Within r2SCAN+rVV10, cubic Sc3Nb3Os8Sn2 in Pm-3m is found to have a net magnetic moment of 0.00 μB per atom.

orthorhombic Er5Rh2Te2 in Cmce was studied in r2SCAN+rVV10 (remark: 4f moments left out; the magnetic order is undecided), where its net magnetic moment equals 0.09 μB per atom.

Within DFT-r2SCAN, orthorhombic Pd2PtB in C222_1 is found to have a net magnetic moment of 0.00 μB per atom.

Within r2SCAN+U+rVV10, CoSc2HfO6 in Ibca (remark: the magnetic order is undecided) is found to have a net magnetic moment of 0.00 μB per atom.